First-principles data

rhombohedral SrLaSbS (space group #160) was studied in r2SCAN meta-GGA, where its mean electron effective mass equals 0.31 electron masses.
rhombohedral Sc2InYN4 (scandium indium yttrium nitride) (space group #160) was studied in vdW-DF-cx, where its mean electron effective mass equals 0.41 electron masses.
Within rMS-RPBEl, trigonal AlSiO3 (space group #162) is found to have a mean electron effective mass of 1.19 electron masses.
Within r2SCAN+rVV10, rhombohedral BaBi2S4 (barium bismuth sulfide) (space group #166) is found to have a mean electron effective mass of 0.33 electron masses.
Within DFT-LDA, Bi7AsS12 (space group Pm) is found to have a mean electron effective mass of 0.62 electron masses.
LaPtAsO6 (space group P312) was studied in vdW-DF-cx, where its mean electron effective mass equals 1.16 electron masses.
Within optB88-vdW, rhombohedral RbTlO2 (rubidium thallium oxide) (space group #166) is found to have a mean electron effective mass of 0.27 electron masses.
AlGaTe2 (space group Cm) was studied in LMBJ, where its mean electron effective mass equals 0.30 electron masses.